DFT results

* Ca1 Mg3 O12 Ti4 in R3, No. 146: HSE06 computed bandgap 5.23 eV